DFT results

According to r²SCAN+U, Rb7DyFe6O2(PO4)8 (P-1) has a formation energy per atom of -2.45 eV per atom. According to r²SCAN, Y10Ga3Te3 (P-62m, #189) has a principal EFG component Vzz at the Ga site of 5.12 ×10²¹ V/m², a η of the EFG at Ga of 0.20, a modulus of the gallium nuclear quadrupole coupling e²Qq/h of 21.2 MHz, a highest ν_NQR(Ga) of 10.7 MHz, a principal EFG component Vzz at the Te site of -4.51 ×10²¹ V/m² and a η of the EFG at Te of 0.84.